Calculated properties

Crystal	Space group	System	Functional	Remark	Result
hafnium zirconium nitride (Hf5ZrN5)	#12	neutral O interstitial defect, calculated in a cell of 44 atoms	r2SCAN meta-GGA	-	DOS within ~0.4 eV of EF 0.329 states/eV per atom
VRhNiZn intermetallic	#99	(110) surface plane, 7.7 Å thick film	r2SCAN meta-GGA	-	mean nearest-neighbour distance 2.438 Å; separation of the film's two opposite outermost atomic planes 6.088 Å; shortest interatomic contact 2.399 Å
GaAlPSb	#6	-	vdW-DF2	-	E_f -0.4 eV atom⁻¹
GeS2	#122	substitutional Na impurity at the Ge site, 1 of 10 replaced	r2SCAN meta-GGA	-	substitution energy E_sub 1.7 eV
tantalum tungsten molybdenum sulfide (TaWMo2S8)	#6	neutral W-on-Mo antisite defect (site 2 of 2), calculated in a cell of 24 atoms	HSE06+D3(BJ)	-	DOS within ~0.4 eV of EF 0.162 states/eV per atom
TiCu3 intermetallic	#194	(10-10) surface plane, 9.2 Å thick film	HSE06 hybrid DFT	-	WF 4.0 eV
AlTa3C2 MAX phase	-	substitutional Hg impurity at the Al site, 25% Hg-doped	r2SCAN meta-GGA	-	DOS within ~0.4 eV of EF 0.284 states/eV per atom
barium zirconium chromium oxide (Ba2ZrCrO6)	#225	substitutional Mo impurity at the Cr site, 1 of 4 replaced	DFT (PBEsol)	-	substitution energy E_sub -1.3 eV
CaFeSbO5	C2/c	Mn substituting for Fe, 1 in 4	r2SCAN meta-GGA	-	total magnetic moment per cell 1 μB; maximum local spin moment 3.835 μB
Ba4Cu2Au intermetallic	#12	-	DFT (PBEsol)	-	DOS within ~0.4 eV of EF 0.784 states/eV per atom; shear modulus (VRH average) 9.50 GPa; Young's modulus (Voigt–Reuss–Hill average) 24.58 GPa; maximum phonon frequency at Γ (simulation cell) 135.3 1/cm; νH 0.293; longitudinal sound velocity vl (polycrystalline) 2.392 km/s
cesium thallium fluoride (CsTlF2)	#12	(010) surface plane, 8.3 Å thick film	DFT-LDA	-	electron affinity 1.7 eV
ScYC3N6	#8	-	BLYP	-	energy relative to the composition-weighted average of Y2C3N6 and Sc2C3N6 in their C2/m forms 10.42 meV atom⁻¹
Fe7Pt6 intermetallic	#166	-	MEAM (force field)	-	average volume per atom 13 Å3/atom
MnNi2Zn	Fm-3m	neutral Ni-on-Mn antisite, 32-atom cell	PBEsol+DMFT	-	maximum long-time d-shell magnetic moment in the paramagnetic phase 3.520 μB; max. instantaneous d moment 3.666 μB
La3CoAl3Sn2 intermetallic	#189	(10-10) surface plane, 6.4 Å thick film	HSE06 hybrid DFT	doubtful: it includes the strain energy of another functional's geometry	surface formation energy 0.9 J m⁻²
Ti3AuC	Pm-3m	O substituting for C, 1 in 8	r2SCAN meta-GGA	-	DOS within ~0.4 eV of EF 0.643 states/eV per atom
NbNi intermetallic	#129	-	r²SCAN+rVV10	-	DOS within ~0.4 eV of EF 0.655 states/eV per atom
chromium zirconium tantalum carbide (CrZrTaC3)	#44	(010) surface plane, 8.9 Å thick film	r2SCAN meta-GGA	-	WF 3.9 eV
titanium vanadium oxide (TiVO4)	#109	-	HSE06 hybrid DFT	doubtful	calculated energy gap 1.6 eV
TiNiCu4Al2	Pmmm	neutral Ni-on-Al antisite (next to 2 Al, 8 Cu and 2 Ti), 32-atom cell, from the pure elements	DFT (PBEsol)	-	ΔEf -0.1 eV
CrCo5 intermetallic	#38	-	DFT (PBEsol)	doubtful	wavenumber of the lowest-lying optical phonon at the Brillouin zone centre (negative if imaginary) 141.8 1/cm
Fe2Co3PtNi2 intermetallic	#65	-	HSE06 hybrid DFT	doubtful: the cell isn't fully relaxed	net spin moment 1.8 μB per atom
Ti3Cu4Al2	P-3m1	(11-20) surface, 8.5 Å film	r2SCAN meta-GGA	-	DOS within ~0.2 eV of EF 0.470 states/eV per atom; spin polarization P close to the Fermi level 4.48 %; maximum local spin moment 0.994 μB
cesium potassium sodium telluride (CsKNa2Te2)	#164	(10-10) surface plane, 13.9 Å thick film	HSE12	-	calculated energy gap 2.2 eV